Within PBEsol on HSE06 geometries, Tc on Ge's site in rutile GeO2 (P42/mnm) (charge 0, spin 3/2, about D2h symmetry) is found to have a net spin on all the Ge atoms of 0.07 electrons, a net spin on all the O atoms of 0.73 electrons and a net spin on all the Tc atoms of 2.19 electrons. Within LAK on r2SCAN geometries, a Zn atom (bonded to 4 O; 2.74 Å from the defect) at interstitial H (charge -1; as H on metal; nearest metals Zn at 1.7 Å, Zn at 1.7 Å, Zn at 2.6 Å, Ga at 2.7 Å and Zn at 2.7 Å) in amorphous GaZnO_x (Ga/Zn = 1/2) (remark: such values missed their lab check; a learned potential made the glass; usually not the lowest form at this charge) is found to have a quadrupole coupling C_Q of ⁶⁷Zn of 19.5 MHz. Within PBEsol ΔSCF on HSE06 geometries, an O atom (bonded to 2 Ga at 1.88 to 1.89 Å and 1 Zn at 1.94 Å; 3.2 Å from the defect's centre; 1.1 Å into the amorphous InGaZnO4 from the interface) at an O vacancy with added S (charge 0; 0.3 Å into the amorphous Al2O3 from the interface) in a stack of a-Al2O3 on a-InGaZnO4 (remark: atoms' shifts narrowly missed their lab check; one small model of the interface; includes a wider rearrangement of the stack) is found to have a core-level O 1s binding-energy shift (relative to the same atom without the defect) of -0.17 eV, an initial-state part of the O 1s shift (relative to the same atom without the defect) of -0.34 eV and a final-state (screening) part of the O 1s shift (relative to the same atom without the defect) of 0.17 eV. Within HSE06, Ni on B's site in BN (F-43m) (net spin 2 μB at charge +1 and 3 μB at charge 0) (remark: the carrier changes its orbital on the way; from an extrapolated curve; such barriers missed their lab check, and real ones can be far lower) is found to have a classical capture barrier from the configuration-coordinate curves (hole capture at charge 0) of 0.02 eV. Within r2SCAN on r2SCAN+rVV10 geometries, Zn on the Ga site at the 180° domain boundary on the (21-30) plane in wurtzite GaN (an IDB* with a kink every 2½ cells, whose step moves those kinks, charge -1, one defect per 87 Å² of wall) (remark: not checked against measurements; uncorrected for its images' field, which can attract the wall) is found to have a binding energy to the wall (positive if they attract) of 0.048 eV and a size of its energy difference between the two domains of 0.000 eV. Within r2SCAN, the Si-Mg pair (Si_Ga–Mg_Ga) in GaN (charge 0, C1 symmetry, local vibrational mode: the 7th highest of 9, in a phonon gap) is found to have an angle of the motion from the c axis (for the defect's Si) of 78 degrees. The etch step F(g) → F (on the site's own Si), with the surface's Si-Si parted (the first reaction of F• near the Si-Si dimer bond of (*Si)2(*SiF)SiF; biaxially strained by -2%) on dimerized Si(100)-(2×1) with one terminal Si-F bond per dimer atom (1.14 nm² cell) was studied in r2SCAN+rVV10, where its zero-point correction to the reaction energy (from the separated reactants to the product) equals 0.06 eV. Within PBE0-D3(BJ)/SMD//B3LYP-D4, H3PO4/H3O⁺ etching of the Si–O bond of Si(OH)2–O in the cyclic cluster Si(OH)2O(SiH2O)2 modelling strained SiO2, in aqueous solution (3 further explicit waters, etchant at 1 mol/L, its parts already together, associative path) (remark: this method missed its lab check) is found to have a Gibbs energy of the reactant complex relative to the separated reactants (25 °C) of 24.0 kJ/mol, a Gibbs energy of the first transition state relative to the separated reactants (Si-O forms, 25 °C) of 63.5 kJ/mol, a Gibbs energy of the first intermediate relative to the separated reactants (adduct, 25 °C) of 53.4 kJ/mol, a Gibbs energy of the second transition state relative to the separated reactants (2 H transfers, 25 °C) of 63.3 kJ/mol, a Gibbs energy of the second intermediate relative to the separated reactants (adduct, 25 °C) of 57.3 kJ/mol and a Gibbs energy of the third transition state relative to the separated reactants (Si-O breaks and 2 H transfers, 25 °C) of 65.3 kJ/mol. The reaction Si-Si + HCl → Si-Cl + H-Si of one molecule with one Si-Si bond in amorphous Si44O66 (SiOₓ, x = 1.5) (at one 2.31 Å bond picked as typical, with the attacked Si bonded to 1 O and 3 Si, and the leaving Si to 3 O and 1 Si at angles of 105°, 111° and 116° to the bond) was studied in rev-vdW-DF2 on r2SCAN+rVV10 geometries (remark: not checked against measurements; the glass is a bond-switching model), where its energy of the molecule beside the bond before it reacts (relative to the free gas and the empty glass) equals -0.25 eV. Si–Si scission by NH2O⁻(aq) at SiF-Si in a Si(111) cluster model (corner site, H-terminated Si10 cage) (3 further explicit waters, etchant at 1 mol/L, associative path) was studied in r2SCAN-D4/SMD//B3LYP-D4 (remark: this method missed its lab check), where its Gibbs energy of the product complex relative to the separated reactants (25 °C) equals -97.3 kJ/mol. Within r2SCAN ΔSCF on r2SCAN+rVV10 geometries, a C atom (in C6H18SbSi2Sn; bonded to 3 H and Si; one of 6 alike) of the adsorbed product of the step O-SnCl* + Sb(SiMe3)3 → O-Sn(Sb(SiMe3)2)* + SiMe3Cl (earlier: SnCl2 binds at O-H and loses Cl as HCl) on α-cristobalite SiO2 (101) with silanol number αOH = 4.9 nm⁻² (single silanols) (coverage 0.61 per nm²) (remark: not checked against measurements; the product may have lower forms; less sure, as electrons probably drifted into a level that the hole pulls down) is found to have a core-level C 1s binding-energy shift (relative to C bonded to 3 H and Si in gaseous Sb(SiMe3)3) of -0.17 eV and a final-state (screening) part of the C 1s shift (relative to C bonded to 3 H and Si in gaseous Sb(SiMe3)3) of -0.50 eV. Within r2SCAN+rVV10, the reaction Ga(CH3)2* → GaCH3* + CH3* (decomposition of an adsorbed fragment; the group's CH3 moves to a surface Al atom that is three or more bonds from its site, and its Ga atom bonds to a surface As atom that is two bonds from its site) at two bonded surface atoms (Al-CH3 and As-Ga(CH3)2) on AlAs (110) surface, otherwise clean (1.36 nm² cell) is found to have a C-Al distance at the transition state (a bond that the reaction forms) of 2.01 Å, a Ga-As distance at the transition state (a bond that the reaction forms) of 3.87 Å, a Ga-C distance at the transition state (a bond that the reaction breaks) of 2.91 Å and a lower bound on the transition state's imaginary frequency of 58 cm-1. Within DD-r2SCAN, Be on the Zr site (Be_Zr) in m-ZrO2 (net spin 0 μB at charge 0 and 1 μB at charge -1, in a metastable form at charge -1) (remark: it has rearranged away from the named sites; the same atoms are lower as another defect; one charge is never the lowest (negative U); one vibration describes it poorly; such values missed their lab check) is found to have an effective phonon energy (charge 0, along the 0/-1 configuration coordinate) of 104 meV and an effective phonon energy (charge -1, along the 0/-1 configuration coordinate) of 41 meV. One He atom in amorphous Si40O70 (SiOₓ, x = 1.75) (at one cell's bottleneck, in a ring of 7 Si and 7 O atoms, centred 2.07 Å from the nearest atom of the undisturbed glass, closest contact He to O 2.28 Å, at the transition state) was studied in r2SCAN+rVV10 (remark: the glass is a bond-switching model), where its harmonic wavenumber of the guest with the glass held still (highest mode) equals 510 cm-1 and its harmonic wavenumber of the guest with the glass held still (2nd highest mode) equals 300 cm-1. Mg_Ni substitution at the Σ3 (111)[1-10] STGB in CsCl-type NiAl (7.04 solute atoms per nm²) was studied in LAK + Landauer transport (remark: the same calculation in r2SCAN missed its lab check on pure metals' clean boundaries; the solute changed the boundary's structure; may not be converged), where its specific resistance added to the clean boundary's equals 1.18 fΩ m², its specific resistance equals 1.90 fΩ m², its mean electron reflection probability equals 67.1 % and its Landauer conductance per area equals 0.3542 ×10¹⁵ S/m². Mg at the fcc Rh Σ7 (321)[-111] symmetric tilt GB (one solute atom per 0.81 nm²) was studied in r2SCAN (remark: not checked against measurements; the host has moments that may be an artifact), where its free-surface segregation energy from a substitutional site in bulk Rh (negative if bound) (solute at its most stable site on either fracture surface) equals -1.15 eV. Within transition-state theory on r2SCAN+rVV10, the reaction Se-Se + HCl → Se-Cl + H-Se of one molecule with one Se-Se bond in amorphous-phase GeSe2 (at one 2.4 Å bond picked for a low transition state, with the attacked Se bonded to 1 Ge and 1 Se, and the leaving Se to 1 Ge and 1 Se at an angle of 94° to the bond) (remark: not checked against measurements; a learned potential made the glass; the highest of 2 saddles; rough, as the saddle's unstable mode wasn't resolved; no tunnelling or back reaction) is found to have a log10 of the prefactor in s⁻¹ (including the zero-point term, 900 °C) of 12.9. an extra Ni atom in porous organosilicate glass (SiCOH) with two methyl groups to three Si (charge +1, mean over cells) was studied in r2SCAN+rVV10 on r2SCAN geometries (remark: not checked against measurements; the glass is a bond-switching model), where its barrier to migrate 10 Å from its lowest site equals 1.09 eV. An O atom (bonded to 2 In and 2 Ga; to 2 In and 1 Ga without the defect; 2.70 Å from the defect) at interstitial H (charge -1; as a hydroxyl; nearest metals Ga at 2.4 Å, Ga at 2.6 Å, In at 2.7 Å, Ga at 2.9 Å and In at 2.9 Å) in amorphous In-Ga oxide (In:Ga = 1:2) was studied in r2SCAN (remark: such values missed their lab check; a learned potential made the glass; metals trap two of the electrons, and in HSE06 such forms are almost never as stable as charge +1; includes a lasting rearrangement of the glass), where its quadrupole coupling C_Q of ¹⁷O equals -4.30 MHz and its field-gradient asymmetry η equals 0.78. An O atom (bonded to 2 In and 2 Zn at 1.99 to 2.27 Å) in amorphous In-Zn oxide (In:Zn = 1:3) (defect-free, quenched sample 6) was studied in LAK on r2SCAN geometries (remark: such values missed their lab check; a learned potential made the glass), where its quadrupole coupling C_Q of ¹⁷O equals 2.25 MHz. the elementary step Al(CH3)3* → Al(CH3)2* + CH3* on RhAl(110) (Al/Rh termination) precovered with 11.9 F per nm² (1.01 nm² cell) was studied in harmonic transition-state theory on RPBE//rev-vdW-DF2 (remark: the layer has a lower arrangement that the search missed; the saddle has no imaginary mode on a rigid slab; the surface itself rearranges; counts from the reactant's rearranged layer; may include a further rebuilding of the surface; may be too fast, as any rise to the separated fragments isn't counted), where its log10 of the reaction probability per collision from the gas (300 °C, if the layer doesn't block it) equals -6.5. Within HISS, a near-interfacial O_i defect in a heterostructure of HfO2/SiO2 on Si0.75Ge0.25(001) epitaxially strained to Si (0.0 Å into the Si0.75Ge0.25 from interface 1, the upper (001) face of Si0.75Ge0.25 against SiO2, bonded to 2 Si at charge 0, bonded to 2 Si at charge -2, Fermi level at the VBM of Si0.75Ge0.25, against O2 molecules) (remark: one site in one model; the defect moves or rebonds away from this site; not converged with the cell's size; not checked against measurements) is found to have a formation energy (charge 0) of -4.17 eV. Within HSE06 on r2SCAN geometries, an O atom (bonded to 1 In and 2 Ga; to 1 In, 2 Ga and 1 Zn without the defect; 2.75 Å from the defect) at interstitial H (charge +1; as a hydroxyl; nearest metals Ga at 2.3 Å, Ga at 2.6 Å, In at 2.8 Å, Zn at 2.9 Å and In at 3.0 Å) in melt-quenched amorphous InGaZnO4 (quench rate 3 K/ps) (remark: such values missed their lab check; a learned potential made the glass; includes a lasting rearrangement of the glass; the sign means little, as η is near 1) is found to have a quadrupole coupling C_Q of ¹⁷O of 4.50 MHz. The reaction Si-N + HBr → Si-Br + H-N of one molecule with one Si-N bond in amorphous Si4O5N2 (at one 1.73 Å bond picked as typical, with the attacked Si bonded to 2 O and 2 N, and the leaving N to 3 Si at angles of 107° and 129° to the bond) was studied in PBE0-D3(BJ) on r2SCAN+rVV10 geometries (remark: barely checked against measurements; a learned potential made the glass; probably about 0.2 eV too low, to judge by coupled cluster on molecules; the highest of 2 saddles; the attacked bond doesn't fully break), where its transition-state energy (relative to the free gas and the empty glass) equals 1.49 eV and its activation barrier (from the molecule's lowest state beside the bond) equals 1.95 eV.